At the revPBE0 level, AlInN<sub>2</sub> in #122 shows a computed energy band gap of 3.24 eV. In experiments on Al0.5In0.5N (alloy, wurtzite, P63mc), the optical gap is 2.56 eV (film, sputtered on sapphire, degenerate n-type 10^20-10^21 cm-3, Burstein-Moss shifted).
At the HSE06 level, IrTi<sub>3</sub>Sc<sub>2</sub> in #166 shows a computed energy band gap of 0.00 eV.